Calculated properties

Compound; Space group; System; Theory; Result
cubic perovskite SrFeO3; -; Cr on the Fe site, 1-in-7 replacement; r2SCAN; "density of states within about 0.4 eV of the Fermi level 0.237 states/eV per atom; spin polarisation near the Fermi level 41.83 %; net spin moment of the cell 25.55 μB; largest spin moment on one atom 3.361 μB"
hexagonal Ti5Ir3; P63/mcm; -; vdW-DF3-opt1; density of states within about 0.4 eV of the Fermi level 1.077 states/eV per atom
tetragonal Sc2Ti2Ni7Pd5; I-42m; -; PBEsol; "density of states within about 0.4 eV of the Fermi level 0.752 states/eV per atom; energy of mixing from ScTiPd6 and ScTiNi6 in the P4/mmm structure 40.24 meV/atom"
tetragonal Ba2Pt4Ga3Sn; P-4m2; neutral Pt vacancy (site 1 of 3), 30 atoms/cell; r2SCAN; density of states within about 0.4 eV of the Fermi level 0.472 states/eV per atom
orthorhombic CoNiSi; Pnma; -; PBEsol+SOC; density of states within about 0.4 eV of the Fermi level 0.789 states/eV per atom
TaNb4Ge3; C2/c; -; HSE06; density of states within about 0.4 eV of the Fermi level 0.411 states/eV per atom
tetragonal YScZn6; P4/mmm; neutral Zn vacancy (next to 2 Sc, 4 Y and 8 Zn), 32 atoms/cell; PBEsol; density of states within about 0.4 eV of the Fermi level 0.326 states/eV per atom
Cr3Si-type Nb3Al; -; Lu on the Nb site, 4.17% Lu doping; PBEsol; density of states within about 0.4 eV of the Fermi level 1.186 states/eV per atom
rock-salt SnAs; -; neutral Sn vacancy, 32 atoms/cell; PBEsol; density of states within about 0.4 eV of the Fermi level 0.410 states/eV per atom
BaMg2PtAu; I4mm; neutral C interstitial, 25-atom cell; r2SCAN; density of states within about 0.4 eV of the Fermi level 0.388 states/eV per atom
monoclinic Zr2Ta3Si4; P21/c; -; HSE06; density of states within about 0.4 eV of the Fermi level 0.277 states/eV per atom
cubic TaAl7; Fm-3m; neutral Al vacancy (next to 12 Al), 64 atoms/cell; SG4; density of states within about 0.4 eV of the Fermi level 0.617 states/eV per atom
triclinic GaAl6P3As4; P-1; -; WC; density of states within about 0.4 eV of the Fermi level 0.364 states/eV per atom
hexagonal Ni7Sn; P-6m2; -; r2SCAN; "density of states within about 0.4 eV of the Fermi level 1.123 states/eV per atom; spin polarisation near the Fermi level -63.33 %; largest spin moment on one atom 0.802 μB"
trigonal ZrNbCGe; P-3m1; -; r2SCAN-L; density of states within about 0.4 eV of the Fermi level 0.405 states/eV per atom
tetragonal Co2WSi2; I4/mmm; Mo on the W site, 1-in-5 replacement; PBEsol; density of states within about 0.4 eV of the Fermi level 0.737 states/eV per atom